Simulation summary

r2SCAN+rVV10 gives monoclinic K2Au2NpTe4 (C2/m) a Np-site μ_spin magnitude (incl. SOC) of 3.43 Bohr magnetons and a total spin magnetic moment with spin-orbit coupling of 3.29 μB per formula unit. r²SCAN gives HoRuGa3 (Pm-3m) (remark: metallic, and in good metals electrons carry most of the heat) a κ_el at room temperature from the Wiedemann–Franz relation of 21 W/(m·K), a ratio of bulk to shear moduli (K/G) of 1.87, a compressional wave velocity of 4.81 km/s, a shear wave velocity of 2.69 km/s, a Debye sound velocity v_D of 2.99 km/s, a T_Debye of 345 K and a κ_min of 0.85 W/(m·K). r2SCAN+rVV10 predicts that trigonal TiMo2Se4S2 (P3m1) has a Ti 3d electron count per atom (filled states) of 2.7, a Mo 4d electron count per atom (filled states) of 5.2, a DOS-weighted average of E − E_F over occupied Mo 4d states of -2.82 eV, a Se 4p electron count per atom (filled states) of 4.2, a DOS-weighted average of E − E_F over occupied Se 4p states of -3.32 eV and a S 3p electron count per atom (filled states) of 4.5. r2SCAN+rVV10 gives triclinic Cd(C4H3N2Cl)2(SCN)2 (P-1) an electric field gradient V_zz at Cl of 34.8 ×10²¹ V/m², a chlorine electric field gradient (EFG) asymmetry parameter of 0.17, a size of the Cl NMR quadrupolar coupling C_Q of 68.7 MHz and a max. NQR freq. (Cl) of 34.5 MHz.